r2SCAN+rVV10 gives V₂O₅ [P4/nmm] a net moment of 0.00 μB per atom.